Calculated properties

At the r2SCAN+rVV10 level, a rutile TiO2/HfO2 (101) superlattice (3 and 1 cation planes in turn, stress-free, space group P21/c) (remark: not checked against measurements; the rutile cell can't hold a distortion that may lower it) shows an effective coordination number (ECN) of hafnium of 6, a largest hafnium shift from the ideal position of 0.00 Å and a largest oxygen shift from the ideal position of 0.15 Å.
According to r2SCAN+rVV10, polar orthorhombic (Pca21) Hf0.5Zr0.5O2 with uncompensated vacancies on 1.56% of the O sites (clamped to the polar phase's (111) plane at -2% biaxial strain, in its own lowest orientation, one quasi-random Hf16Zr16O63 cell) has an effective CN of Hf of 6.8, an average bond distance of Hf to its bonded neighbors of 2.118 Å, an effective CN of Zr of 6.6, an average bond distance of Zr to its bonded neighbors of 2.129 Å, an effective CN of O of 3.4 and an average bond distance of O to its bonded neighbors of 2.122 Å.